Simulation summary

polar orthorhombic HfO₂ (Pca2₁), Ta–Zr complex (Ta_{Hf}–Zr_{Hf}) | PBE0 (remark: some electrons of Ta_Hf–Zr_Hf(-4) may be the host's own) | (3-/4-) charge transition level above the VBM 5.88 eV